Calculated properties

- half-Heusler LiAlSi: r²SCAN phononic thermal conductivity κph parallel to the crystallographic a axis at room temperature from the BTE at the r2SCAN level 20.45 W/mK, lattice thermal cond. κ_latt ∥ b (T = 300 K, r2SCAN, Boltzmann eq.) 20.45 W/mK, κL,c(300 K) from DFT (r2SCAN) + phonon BTE 20.45 W/mK, r2SCAN BTE mean free path Λ50 at 50% thermal conductivity accumulation at room temperature 36.4 nm, lattice contribution to the thermal conductivity at room temperature (directional average, single isotope per element, r2SCAN + BTE) 21.03 W/mK, 4ph scattering rate Γ_4ph normalised by the total rate for heat-carrying modes at room temperature (BTE with r2SCAN force constants) 5.0 %
- B2AsP (space group #122): r²SCAN+rVV10 phononic thermal conductivity κph parallel to the crystallographic a axis at room temperature from the BTE at the r2SCAN level 269.00 W/mK, lattice thermal cond. κ_latt ∥ b (T = 300 K, r2SCAN, Boltzmann eq.) 269.00 W/mK, κL,c(300 K) from DFT (r2SCAN) + phonon BTE 268.03 W/mK, r2SCAN BTE mean free path Λ50 at 50% thermal conductivity accumulation at room temperature 744.5 nm, lattice contribution to the thermal conductivity at room temperature (directional average, single isotope per element, r2SCAN + BTE) 280.52 W/mK, 4ph scattering rate Γ_4ph normalised by the total rate for heat-carrying modes at room temperature (BTE with r2SCAN force constants) 3.5 %
- Li2C2 (space group #71): r²SCAN phononic thermal conductivity κph parallel to the crystallographic a axis at room temperature from the BTE at the r2SCAN level 7.00 W/mK, lattice thermal cond. κ_latt ∥ b (T = 300 K, r2SCAN, Boltzmann eq.) 11.59 W/mK, κL,c(300 K) from DFT (r2SCAN) + phonon BTE 7.33 W/mK, r2SCAN BTE mean free path Λ50 at 50% thermal conductivity accumulation at room temperature 13.2 nm, lattice contribution to the thermal conductivity at room temperature (directional average, single isotope per element, r2SCAN + BTE) 8.78 W/mK, 4ph scattering rate Γ_4ph normalised by the total rate for heat-carrying modes at room temperature (BTE with r2SCAN force constants) 29.5 %
- Ca2LaRuO6 (space group #7): r²SCAN (remark: without scattering by spins) phononic thermal conductivity κph parallel to the crystallographic a axis at room temperature from the BTE at the r2SCAN level 2.13 W/mK, lattice thermal cond. κ_latt ∥ b (T = 300 K, r2SCAN, Boltzmann eq.) 2.19 W/mK, κL,c(300 K) from DFT (r2SCAN) + phonon BTE 2.14 W/mK, lattice contribution to the thermal conductivity at room temperature (directional average, single isotope per element, r2SCAN + BTE) 2.17 W/mK, r2SCAN Boltzmann-transport lattice thermal conductivity κl along the best-conducting direction at room temperature 2.19 W/mK